{"formula": "Ti3NbMoGa3", "sg": "P4mm", "xc": "DFT (r2SCAN)", "density [g/cm³]": 6.994, "mean distance to the nearest neighbour [Å]": 2.713, "lattice constant a [Å]": 3.819, "lattice constant c [Å]": 8.817, "mean distance from the Ga site to its 12 nearest neighbours [Å]": 2.850}
{"formula": "HfGe3O8", "sg": "Pm, no. 6", "xc": "DFT-PBEsol", "density [g/cm³]": 5.225, "mean distance to the nearest neighbour [Å]": 1.810, "lattice constant a [Å]": 5.229, "lattice constant b [Å]": 3.783, "lattice constant c [Å]": 8.424, "β of the conventional cell [°]": 90.42}
{"formula": "MgCdCa2O4", "sg": "R3m, no. 160", "xc": "DFT (r2SCAN)", "density [g/cm³]": 3.676, "mean distance to the nearest neighbour [Å]": 2.125, "lattice constant a [Å]": 3.542, "lattice constant c [Å]": 35.03, "mean distance from the Ca site to its 4 nearest neighbours [Å]": 2.217}
{"formula": "V2AlZn2", "sg": "P1, no. 1", "xc": "DFT-PBEsol", "density [g/cm³]": 6.266, "mean distance to the nearest neighbour [Å]": 2.518, "mean distance from Al to its 12 nearest neighbours [Å]": 2.739, "mean distance from Zn to its 12 nearest neighbours [Å]": 2.730}
{"formula": "YScZnAg", "sg": "P4mm, no. 99", "xc": "DFT (r2SCAN)", "density [g/cm³]": 6.033, "mean distance to the nearest neighbour [Å]": 2.951, "lattice constant a [Å]": 3.476, "lattice constant c [Å]": 6.995, "mean distance from the Zn site to its 13 nearest neighbours [Å]": 3.151}
{"formula": "ordered SrS0.5Se0.5", "sg": "R-3m, no. 166", "xc": "DFT-PBEsol", "density [g/cm³]": 4.226, "mean distance to the nearest neighbour [Å]": 3.024, "lattice constant a [Å]": 4.299, "lattice constant c [Å]": 21.09, "mean distance from the Sr site to its 6 nearest neighbours [Å]": 3.041}
{"formula": "rock-salt LaO", "sg": "Fm-3m", "case": "-1.5% biaxial strain in the (001) plane", "xc": "DFT (r2SCAN)", "density [g/cm³]": 7.706, "mean distance to the nearest neighbour [Å]": 2.536, "shortest distance from O to its first shell of neighbours [Å]": 2.536, "longest distance from O to its first shell of neighbours [Å]": 2.596, "strain normal to the (001) plane [%]": 0.827}
{"formula": "Al5NAs4", "sg": "R3m, no. 160", "xc": "DFT (r2SCAN)", "density [g/cm³]": 3.686, "mean distance to the nearest neighbour [Å]": 2.283, "lattice constant a [Å]": 3.851, "lattice constant c [Å]": 47.22, "mean distance from the Al site to its first shell of neighbours [Å]": 2.355}